First-principles data

alpha-Si₃N₄, Ge-for-N substitution (Ge_N) (site 4 of 4), substitution level 1/16 by r²SCAN → net spin magnetization integrated over the cell 1 μ_B, max. atomic spin moment ms 0.346 μ_B